First-principles data

Compound & Space group & Case & Method & Bulk elastic modulus [GPa] & expt. \\
\hline
cubic RbCaF$_3$ & Pm$\bar{3}$m & - & DFT-r2SCAN & 56 & bulk modulus 50.33 GPa (cubic perovskite, 298 K, adiabatic, from single-crystal elastic constants, ultrasonic pulse) \\
Ga3P2As & Imm2 & on the lattice of In3P2As & GFN1-xTB (tight binding) & 28 & - \\